First-principles data

1. VRuNi$_2$ (#123): r2SCAN theoretical bandgap 0.0 eV